Simulation summary

1. RuPt5Ag4Cu4 intermetallic [P1]: DFT-r2SCAN formation energy 0.02 eV/atom
2. Mn6Co5Ni intermetallic [Immm]: DFT-PBEsol formation energy 0.03 eV/atom
3. Zn6Cd4TeS3Se6 [Pm]: N12 formation energy -0.57 eV/atom
4. Cd3PbSeS3 [Cm]: DFT-HSE06 formation energy -0.65 eV/atom